Computed values

We ran r2SCAN on Ca2YPt4Ge3 (P-4m2, no. 115) and found that its interband imaginary permittivity ε″ at 3 eV is 12 and its interband imaginary permittivity ε″ at 5 eV is 7.0.
We ran r2SCAN on LaNi2In3 (P6/mmm, no. 191) and found that its interband imaginary permittivity ε″ at 3 eV is 13 and its interband imaginary permittivity ε″ at 5 eV is 8.9.